crystal & symmetry & theory & equilibrium volume predicted by a machine-learned interatomic potential [Å3/atom] & MLFF-predicted E_form after MLFF relaxation [eV per atom] & MLIP energy above competing phases (MLIP-relaxed structures) [meV per atom] \\
\hline
BaBe2AlP3 & P42/mmc & the learned potential PET-MAD, at its own relaxed structure and not DFT's & 18.72 & -0.745 & 99 \\
LaFe2AuAs2 & P4mm & the learned potential PET-OMATPES, at its own relaxed structure and not DFT's & 19.12 & -0.522 & 135 \\
Li3Be2Al2F13 & P312 & the learned potential PET-MAD, at its own relaxed structure and not DFT's & 11.08 & -3.505 & 68 \\
Mn2Tl15S3 & R-3m & the learned potential PET-OMATPES, at its own relaxed structure and not DFT's & 27.61 & -0.259 & 22 \\
BaCd2F6 & P6_3/mcm & the learned potential PET-MAD, at its own relaxed structure and not DFT's & 18.35 & -3.007 & 73 \\
Rb2MgZnH6 & Fm-3m & the learned potential PET-MAD, at its own relaxed structure and not DFT's & 12.88 & -0.219 & 101 \\